Simulation summary

Compound; Symmetry; System; Functional; Remark; Result
HfSn3Se2S6; -; sheet; GGA-PBE; -; "mean distance to the nearest neighbour 2.615 Å; height between the outermost atoms 3.259 Å; lattice constant a 7.481 Å; mean distance from Sn to its 6 nearest neighbours 2.642 Å; mean distance from Hf to its 6 nearest neighbours 2.590 Å"
Pd4S; P-421c; (001) facet, thickness t = 11.1 Å; GGA-PBEsol; -; surface energy 1.56 J/m²
MoSeTe; Cm; sheet, 2 layers; HSE06@PBE; doubtful; ionization potential 4.92 eV
Bi7Sb; R-3m; far configuration; DFT-LDA; doubtful; density of states within about 0.4 eV of the Fermi level 0.191 states/eV per atom